Calculated properties

SevenNet-l3i5+D3(BJ) (machine-learned potential) predicts that Cd2HfO4 [C2/m] has a softest optical mode frequency at q = 0 (negative if unstable) of 56.41 cm-1.
SevenNet-0 (machine-learned potential) predicts that LiCa4Al3N6 [Im-3m] has a polycrystalline longitudinal elastic wave velocity v_l of 4.990 km/s, a v_t (polycrystal) of 2.525 km/s and a Debye temperature from elastic wave velocities of 333.9 K.
r²SCAN gives SrPbCdO2Cl2 [Cm] a calculated direct gap E_g,dir of 3.342 eV.
r²SCAN gives TiGeO4 [Cmmm] a Debye temperature from elastic wave velocities of 783.1 K.
PBEsol predicts that B2 CoGa [Pm-3m] (+2% biaxial strain in the (111) plane) (remark: without LO-TO splitting) has a highest-frequency Γ mode without LO–TO splitting of 256 cm-1.
PET-OMat-S (machine-learned potential) predicts that In5PAs3Sb [R3m] (remark: without LO-TO splitting) has a highest-frequency Γ mode without LO–TO splitting of 288 cm-1.
r²SCAN gives Na2LaTlI6 [R3] (at 1 GPa) a volume change of -6.147 %.
r²SCAN gives ScAlBi2O6 [Cm] a mean atomic volume of 13.2 Å^3/atom.